Cl on O's site in amorphous In-Ga-Zn oxide (In:Ga:Zn = 2:3:1), at an O site originally bonded to Ga at 1.94 Å, Ga at 2.06 Å, In at 2.23 Å, In at 2.37 Å
functional: HSE06 (relaxed in HSE06)
remark: a learned potential made the glass; not checked against measurements; one site in one model; includes a lasting rearrangement of the glass
transition level below conduction band (+1/-1): -0.03 eV

α-cristobalite SiO2(101) with 4.9 single silanols per nm², reaction O-H* + SiMe3(OMe) + MeNH2 → O-SiMe3* + MeOH + MeNH2 (first ligand exchange), 1.63 nm² cell
functional: r2SCAN+rVV10
remark: not checked against measurements
co-adsorption energy of both molecules before reaction (negative if bound): -1.68 eV
reaction energy (from the separated reactants to the separated products): -0.23 eV
reaction energy (from the separated reactants to the separated products, at the best site found): -0.45 eV
reaction energy (from the separated reactants to the adsorbed products, before desorption): -1.57 eV
desorption energy of both gaseous products: 1.34 eV

Si-I, Ga–vacancy pair (GaSi–VSi), charge 0, spin 1/2, about Cs symmetry, nucleus: Si with 3 Si at 2.37 to 2.44 Å, 3.73 Å from the atom with the most spin, mean of 2 alike
functional: r2SCAN on HSE06 geometries
net spin on the atom (in its Voronoi cell): 0.046 electrons

MgCu2-type YPt2, r2SCAN structure
functional: PBEsol + Boltzmann transport with a constant relaxation time
remark: the same calculation in r2SCAN missed its lab check on Hall coefficients for a constant mean free path
ordinary weak-field Hall coefficient at 295 K (negative if electron-like): 7.80 ×10⁻¹⁰ m³/C

Rh2Si in Pnma, (101) surface plane, outer planes as cut: Rh/Rh/Si/Rh at depths of 0.0/0.2/0.5/0.8 Å, axes: 5.5 × 3.9 × 7.4 Å
functional: optB88-vdW//rev-vdW-DF2
remark: not checked against measurements
work function: 5.0 eV

the gas-phase dissociative electron attachment e⁻ + MoF(NH2) → MoF⁻ + NH2
functional: ωB97M-V//ωB97X-D3(BJ)
remark: not checked against measurements; a ground state's spin is unsure
thermochemical threshold energy at 0 K: 2.60 eV

wurtzite BaO, stress-free, space group P63/mmc
functional: r2SCAN+rVV10
remark: not checked against measurements; the wurtzite cell's phonons weren't tested
mean bond length of Ba: 2.662 Å
effective coordination number of Ba: 4.8

monoclinic HfO2 in P2_1/c, Ti replacing Hf adjacent to an O self-interstitial (Ti_Hf–O_i), charge -2, on the O site with 3 Hf at 2.04 to 2.14 Å, atom: Ti with 7 O at 1.88 to 2.41 Å, part of the defect
functional: r²SCAN
Bader charge of Ti (ground state): 2.30 e

wurtzite CoO(0001) with 5.7 bridging OH per nm² (a model of native cobalt oxide), reaction [C6H5N]H* + MoCl5 → [C6H5N]MoCl4* + HCl at a full inhibitor layer of aniline (bound by aniline + OH* → C6H6N* + H2O; 3.6 per nm²), 1.40 nm² cell
functional: HSE06-D3(BJ)//r2SCAN+rVV10
remark: not checked against measurements; from a constrained structure, not a true saddle; its electronic state is in doubt
transition-state energy (relative to the separated reactants): -1.01 eV

aqueous Si-Si bond oxidation reaction Si(SiH3)2F-SiH3 + H2O2 (cluster model of silicon), 3 further explicit waters, etchant at 1 mol/L, multistep oxidation
functional: PBE0-D3(BJ)/SMD//B3LYP-D4
remark: this method missed its lab check
Gibbs energy of the reactant complex relative to the separated reactants (25 °C): 31.5 kJ/mol
Gibbs energy of the intermediate relative to the separated reactants (adduct, 25 °C): 50.3 kJ/mol
Gibbs energy of the second transition state relative to the separated reactants (Si-O forms, Si-Si breaks, O-O breaks and H transfer, 25 °C): 64.4 kJ/mol
Gibbs energy of the product complex relative to the separated reactants (25 °C): -468.9 kJ/mol

wurtzite GaN with Sr on 4.17% of the cation sites and Zr on 4.17% of the cation sites, stress-free, one quasi-random Ga44Sr2Zr2N48 cell, single domain
functional: r²SCAN
remark: not checked against measurements
piezoelectric constant e33: 0.91 C/m²
piezoelectric constant e31: -0.41 C/m²
piezoelectric constant e15: -0.30 C/m²
piezoelectric constant e31,f of a clamped film: -0.69 C/m²

otherwise hydrogen-terminated Si(110) surface, reaction Ge2H6(g) → GeH3* + GeH3* (dissociative adsorption) at two bonded surface atoms (bare Ge and bare Ge), 1.25 nm² cell
functional: HSE06-D3(BJ)//r2SCAN+rVV10 with a ωB97M-V cluster correction
remark: not checked against measurements
adsorption energy before reaction (negative if bound): -0.54 eV

polar orthorhombic (Pca21) Hf0.5Zr0.5O2 with La on 6.25% of the cation sites and compensating vacancies on 1.56% of the O sites, (001) film at -2% biaxial strain, one quasi-random Hf15Zr15La2O63 cell
functional: r2SCAN+rVV10
volume per cation site: 33.27 Å³
mean polar displacement of the anions from their fluorite sites: 0.297 Å
mean in-plane stress (positive if tensile): -8.9 GPa

RuAl in Pm-3m, solute Au atoms, rich limits set by the pure elements or spontaneous vacancies, ignoring other compounds
functional: optB86b-vdW on r2SCAN geometries
remark: the same calculation in r2SCAN missed its lab check; this route is in doubt
equilibrium activation energy of diffusion by Ru vacancies, from its most stable site (Ru-rich): 3.87 eV
equilibrium activation energy of diffusion by Al vacancies, from its most stable site (Ru-rich): 6.94 eV
equilibrium activation energy of diffusion by Ru vacancies, from its most stable site (Al-rich): 2.61 eV
equilibrium activation energy of diffusion by Al vacancies, from its most stable site (Al-rich): 10.71 eV

bare Mo(110), F atom (in F5W; bonded to W) of the adsorbed product of the step WF6 → WF5* + F*, coverage 0.89 per nm²
functional: r2SCAN ΔSCF on r2SCAN+rVV10 geometries
remark: not checked against measurements; the product may have lower forms; a charge-transfer final state, so the main line may lie higher
core-level F 1s binding-energy shift (relative to F bonded to W in gaseous WF6, after adding the adsorbate-free surface's work function): -5.63 eV
final-state (screening) part of the F 1s shift (relative to F bonded to W in gaseous WF6, after adding the adsorbate-free surface's work function): -2.46 eV

one Pd atom on substrate-free monolayer 1H-WSe2 with a W-centred vacancy including three of its first-shell Se atoms (cut from the top face)
functional: rev-vdW-DF2 on r2SCAN+rVV10 geometries
remark: not checked against measurements; leaving the opening costs more
barrier to pass through the sheet from where it lands (from above): 0.51 eV
barrier to pass through the sheet from where it lands (from below): 0.00 eV
barrier to pass through the sheet from its deepest site: 0.64 eV

perovskite CaTiO3 with 1 Ca vacancy and 1 O vacancy in 8 formula units, lowest arrangement found, stress-free
functional: r2SCAN+rVV10
remark: not checked against measurements
energy relative to 0.875 perovskite CaTiO3 + 0.125 rutile TiO2: 317.6 meV per formula unit

amorphous In-Ga-Zn oxide (In:Ga:Zn = 5:1:6), O atom (bonded to 1 In, 2 Ga and 1 Zn; 2.87 Å from the defect) at an O vacancy holding one H (charge +1; as H on metal; the missing O was bonded to 1 In, 1 Ga and 1 Zn; nearest metals Ga at 1.8 Å, Zn at 2.0 Å, In at 2.5 Å, Zn at 3.3 Å and In at 3.8 Å)
functional: r²SCAN
remark: such values missed their lab check; a learned potential made the glass
quadrupole coupling C_Q of ¹⁷O: 2.84 MHz
field-gradient asymmetry η: 0.54

antipolar orthorhombic (Pbca) ZrO2 with Ce on 6.25% of the cation sites, stress-free, one quasi-random Zr30Ce2O64 cell
functional: r2SCAN+rVV10
effective coordination number of Ce: 6.8
mean bond length of Ce: 2.265 Å
effective coordination number of Zr: 6.8
mean bond length of Zr: 2.152 Å
effective coordination number of O: 3.4
mean bond length of O: 2.155 Å

the gas-phase dissociative ionization e⁻ + Co(CO)(NO)(N2) → Co(NO)(N2) + CO⁺ + 2 e⁻
functional: B2GP-PLYP-D3(BJ)//ωB97X-D3(BJ)
remark: not checked against measurements
thermochemical threshold energy at 0 K: 15.52 eV

the reaction CNC(CH3)NC* → CH3CNC* + CN* on Rh(111)
functional: RPBE//rev-vdW-DF2
activation barrier from the adsorbed reactant: 2.24 eV

clean Ru(0001), reaction triazole → C2H3N3* (with its ring open; triazole = 1,2,4-triazole), 1.01 nm² cell
functional: optB88-vdW//r2SCAN+rVV10
remark: r2SCAN+rVV10 missed its lab check on barriers
activation barrier (from the adsorbed state): 0.43 eV
transition-state energy (relative to the separated reactants): -0.73 eV

clean W(110), reaction [C6H17NSi2]H* + Hf(NMe2)4 → [C6H17NSi2]Hf(NMe2)3* + HNMe2 (Hf(NMe2)4 = tetrakis(dimethylamido)hafnium) at a full inhibitor layer of hexamethyldisilazane (bound by SiMe3(NHSiMe3) → Si2C6H18N* + ½ H2; 2.0 per nm²), 1.48 nm² cell
functional: r2SCAN+rVV10
Bader charge of the reacting H atom at the transition state: 0.46 e
Bader charge of the reacting Hf atom at the transition state: 2.46 e

bimolecular oxidative-addition reaction between RhCl(CO)2(g) and N2H4(g) producing Rh(NH2)2Cl(CO)2(g)
functional: transition-state theory with Eckart tunneling on ωB97M-V//ωB97X-D3(BJ)
remark: this method missed its lab check on rates; spin-contaminated; may be far slower at low pressure; the pair may be trapped as a complex
log10 of the reaction probability per collision (100 °C, high-pressure limit): -15.3
log10 of the reaction probability per collision (200 °C, high-pressure limit): -13.2
log10 of the reaction probability per collision (300 °C, high-pressure limit): -11.8
log10 of the reaction probability per collision (400 °C, high-pressure limit): -10.8

amorphous Ga-Zn oxide (Ga:Zn = 1:2), Zn atom (neighbours O at 1.91, 1.98, 2.00 and 2.04 Å; nearest metal Zn at 2.73 Å; 3.41 Å from the defect) at interstitial H (charge 0; as H on metal; nearest metals Zn at 1.7 Å, Ga at 1.9 Å, Ga at 2.7 Å, Zn at 2.9 Å and Ga at 2.9 Å)
functional: r²SCAN
remark: a learned potential made the glass; the structure isn't a minimum in HSE06; this form is never the stable one in HSE06
net s spin on the atom (in its PAW sphere): -0.001 electrons
net p spin on the atom (in its PAW sphere): -0.001 electrons
net d spin on the atom (in its PAW sphere): 0.004 electrons

zircon-type HfSiO4, Si vacancy (VSi), net spin 1 μB at charge -3 and 0 μB at charge -4, in a metastable form at charge -3
functional: DD-r2SCAN + one-dimensional multiphonon theory with HSE06 coupling
remark: one charge is never the lowest (negative U); an unsure charge correction; the carrier changes its orbital on the way; from an extrapolated curve; other routes probably dominate; such values missed their lab check badly, and real capture can be far faster
direct multiphonon capture cross-section at 300 K (hole capture at charge -4): 6.3e-22 cm²

Ir in Fm-3m, under a constant hydrostatic pressure of 4 GPa, in tension along [111], other stresses relaxed, stress and strain counted from the hydrostatic state
functional: PBEsol
true tensile stress (at 1% tensile strain): 6.91 GPa
true tensile stress (at 2.5% tensile strain): 16.3 GPa
true tensile stress (at 5% tensile strain): 29.6 GPa
true tensile stress (at 7.5% tensile strain): 40.2 GPa

tetragonal V5Si3, r2SCAN structure
functional: LAK + Boltzmann transport with a constant mean free path
remark: not checked against measurements
transverse orbital magnetoresistance Δρ/ρ (averaged over three axes, with field times mean free path at 100 T nm): 4.9 %
transverse orbital magnetoresistance Δρ/ρ (averaged over three axes, with field times mean free path at 1000 T nm): 92 %
longitudinal orbital magnetoresistance Δρ/ρ (averaged over three axes, with field times mean free path at 100 T nm): 2.1 %
longitudinal orbital magnetoresistance Δρ/ρ (averaged over three axes, with field times mean free path at 1000 T nm): 29 %

aqueous cleavage of the Si-O bond of Si(CH3)3-OSi(OH)3 (a cluster model of a silylated oxide or low-k film) by water (helped by HF), 3 further explicit waters, etchant at 1 mol/L, direct path with no adduct
functional: PBE0-D3(BJ)/SMD//B3LYP-D4
remark: this method missed its lab check
Gibbs energy barrier at 25 °C (largest rise from the reactants or any minimum reached first): 109.4 kJ/mol
log10 of the Eyring rate per bond in s⁻¹ (25 °C, 1 mol/L of etchant): -6.4

MoSi2 in I4/mmm, C11b structure, under a constant hydrostatic pressure of 4 GPa, in tension along [100], other stresses relaxed, stress and strain counted from the hydrostatic state
functional: RPBE
true tensile stress (at 1% tensile strain): 3.57 GPa
true tensile stress (at 2.5% tensile strain): 8.64 GPa
true tensile stress (at 5% tensile strain): 16.3 GPa
true tensile stress (at 7.5% tensile strain): 22.9 GPa
true tensile stress (at 10% tensile strain): 28.6 GPa
true tensile stress (at 12.5% tensile strain): 33.2 GPa

gas-phase WCl6···AlI3 adduct formed prior to ligand exchange to WCl5I and AlClI2, singlet
functional: PW6B95-D3(BJ)//ωB97X-D3(BJ)
remark: not checked against measurements
enthalpy at 298 K relative to the separated reactants: -60.2 kJ/mol

amorphous oxide with a metal composition of In:Ga:Zn = 1:1:4, O atom (bonded to 2 Ga and 1 Zn at 1.85 to 2.01 Å), defect-free, quenched sample 1
functional: HSE06 on r2SCAN geometries
remark: such values missed their lab check; a learned potential made the glass
quadrupole coupling C_Q of ¹⁷O: 4.37 MHz